Simulation summary

CdF2(111), reaction Cd(acac)* + F* + Sn(acac)2(g) → Cd(acac)2* + SnF(acac)(g) at a top Cd atom (originally bonded to 7 F), 1.50 nm² cell by r2SCAN+rVV10 (remark: not checked against measurements) → ligand-uptake reaction energy -0.13 eV
adsorbate-free (100) surface of Si0.5Ge0.5 with p(2×2)-ordered tilted dimers, N atom (in C2H6N; bonded to 2 C, and to Si of the surface) of reacted HfCp(NMe2)3 (split into C9H17HfN2 (on Ge) and C2H6N (on Si)), adsorbate coverage of 0.82 per nm² by HSE06 ΔSCF on r2SCAN+rVV10 geometries (remark: not checked against measurements; one random arrangement of the alloy; other products may be lower) → core-level shift of N 1s, referenced to N bonded to 2 C and Hf in isolated HfCp(NMe2)3, mean of 3 such atoms 0.13 eV
*CH3C(O)2CHC(CH2)O + *O → *CH3C(O)2CHC(CH)O + *OH on Rh(100) by RPBE//rev-vdW-DF2 → barrier height from the separately adsorbed reactants 1.38 eV
hexagonal lanthanum oxide (P-3m1, No. 164), nitrogen incorporated on the oxygen sublattice neighboring silicon incorporated on the lanthanum sublattice, charge -1, spin 1/2, on the O site with 4 La at a mean 2.39 Å, about C1 symmetry, nucleus: La with 7 O at 2.40 to 2.91 Å, 3.81 Å from the atom with the most spin by hybrid DFT (HSE06) (remark: this charge is never the stable one; the cell is far too small for this state; the isotropic part lacks core polarization) → isotropic HFCC for lanthanum-139 32.8 MHz, anisotropic ¹³⁹La hyperfine coupling constant b (A∥ = a + 2b) 10.4 MHz
Zn/Hf co-substituted wurtzite AlN with cation-site fractions of 8.33% Zn and 8.33% Hf, (0001) film, εxx = εyy = -1%, single SQS cell (Al40Zn4Hf4N48), lowest unconstrained switching pathway found, 48 f.u. switched by DFT (LDA) (remark: not checked against measurements) → polarization reversal barrier 91.3 meV per formula unit
elementary step ZrHF3(ads) + H(ads) → ZrF3(ads) + H2(ads) on D023-ZrAl3(110) (Al termination) by RPBE//rev-vdW-DF2 (remark: this method puts whole depositions too far uphill) → reaction energy with each species adsorbed separately 0.73 eV
HCl-treated amorphous InGaZnO4 (bare before treatment, 7.7 HCl/nm² adsorbed), removal of one surface atom as ZnCl2(g), surface unit cell of 1.16 nm² by HSE06//r2SCAN+rVV10 (remark: not checked against measurements; a rebuilt layer, which a real surface needn't reach; an upper bound; one patch of a glass that a learned potential made) → lowest-energy removal cost among the sites examined, any ligands taken off the surface 1.39 eV
α-cristobalite SiO2(101) with 4.9 NH2 per nm², etch step (*O)3Si(NH2) + HCl(g) → (*O)3SiCl + NH3(g) (HCl replacing NH2), 1.63 nm² cell by transition-state theory on r2SCAN+rVV10 (remark: this method missed its lab check on barriers; a higher saddle may lie on the way; a lower path may exist; a proton is already shared or passed in the adsorbed state; the saddle covers only a later part of the step; the surface is metastable, as it has a lower form) → log₁₀[k(25 °C)/s⁻¹] for reaction from the adsorbed complex -8.4, log₁₀[k(250 °C)/s⁻¹] for reaction from the adsorbed complex 1.0, log₁₀[k(600 °C)/s⁻¹] for reaction from the adsorbed complex 6.0